First-principles data

Formula & Symmetry & Case & Theory & Mean distance from P to 4 O neighbours (for the defect's P) [Å] \\
\hline
HfSiO4 & I41/amd & P on Si's site next to Si on Hf's site, charge -1, C1 symmetry & RPBE at r2SCAN's lattice & 1.549 \\